Computed values

Task: estimate the vdW-DF-cx result for Ni4Cd3Al (I4/mmm, tetragonal).
Answer: calculated electronic band gap 0.00 eV